| formula | symmetry | system | functional | result |
|---|---|---|---|---|
| Nb5Ta3Al8Sr16O48 | P4/mmm | - | DFT-HSE06 | calculated density 6.00 g/cm3; E_hull (compound itself excluded from the hull) 0 meV/atom |
| AlBiYTe3 | P-3m1 | - | HSE06 with spin-orbit coupling | HSE06 band gap including spin–orbit coupling 0.27 eV; topological energy gap from the HSE06 hybrid functional 0.27 eV |
| Hf3OS5 | Cm | carriers: electrons | DFT-HSE06 | HSE06 electron effective mass along the lightest direction 0.26 m0; HSE06 conduction-band effective mass in the heavy-mass direction 6.73 m0; assured electron density-of-states effective mass (HSE06) 1.46 m0; n-type Fermi surface complexity factor Nv*K* from HSE06 3.3; assured Nv*K* for electrons (HSE06) 3.2; HSE06 minimum direct CB1–CB2 splitting near the CBM 0.46 eV |
| TaZrB4 | R-3m | (01-18) face | DFT-r2SCAN | work function φ 4.08 eV |
| CoThSb | F-43m | (100) face, treated as non-magnetic | DFT-r2SCAN | work function φ 3.32 eV |
| VCu3Se4 | P-43m | - | DFT-r2SCAN | theoretical direct gap Eg^dir 1.34 eV |
| NaZn4AuSc2O8 | R-3m | - | DFT-PBEsol | modulus of elasticity in shear 48 GPa; tensile modulus 129 GPa |
| Sn6V6Ho | P6/mmm | (20-21) face | DFT-r2SCAN | surface formation energy 1.63 J/m2 |
| PdMgO3 | R3c | - | r2SCAN+rVV10 | mean atomic volume 10.2 Å³/atom |
| Sn3InNaGe2 | P21212 | - | DFT-r2SCAN | mean atomic volume 29.6 Å³/atom |
| Pt2CdCuO6 | Cmmm | - | r2SCAN+U | B0 206 GPa |
| Zn2Nb | P63/mmc | (11-21) face | DFT-r2SCAN | surface formation energy 2.16 J/m2 |
| Al3B8 | Fmmm | - | DFT-r2SCAN | calculated density 2.85 g/cm3; E_hull (compound itself excluded from the hull) 53 meV/atom; atomisation energy per atom 5.49 eV/atom; Fermi-level density of states 0.18 per eV per atom |
| Zn2SiS2 | R3m | - | DFT-r2SCAN | mean atomic volume 19.8 Å³/atom |
| CaY4BiSe4 | I4/m | - | r2SCAN+rVV10 | E_form -1.87 eV/atom |
| KNa3LiC2N7 | C2/m | - | DFT-r2SCAN | mean atomic volume 12.7 Å³/atom |
| TiMoN2 | Pmmn | spin-orbit: if heavy | DFT-r2SCAN | electrical resistivity of a square nanowire 8 nm wide at 300 K (r2SCAN, with any SOC correction) 60.9 μΩ·cm |
| Rh3Ru | R-3m | - | DFT-PBEsol | magnetization M 0.00 Bohr magnetons per atom |
| NaSiC2 | F-43m | - | HSE06, on the structure from r2SCAN | ε∞ (HSE06) 4.52 |
| NbTiN2 | R-3m | - | DFT-r2SCAN | modulus of elasticity in shear 169 GPa; tensile modulus 429 GPa |
| Ta4Be2C5 | P-3m1 | - | r2SCAN, from the Fermi surface | ⟨ωp⟩ 5.05 eV |
| BeSiB2N4 | Pmn21 | - | DFT-HSE06 | theoretical direct gap Eg^dir 6.59 eV; calculated density 3.41 g/cm3; E_hull (compound itself excluded from the hull) 147 meV/atom |
| Mg4P6N12Te | P63mc | (10-10) surface | DFT-r2SCAN | surface formation energy 1.20 J/m2 |
| Cs4MgZn5Te8 | P-42m | - | DFT-r2SCAN | magnetization M 0.00 Bohr magnetons per atom |